According to r2SCAN+D3(BJ), Ca₂Cu₃ZnGe₄ [P4̄m2] has a DOS within ~0.4 eV of E_F of 0.301 states/eV per atom.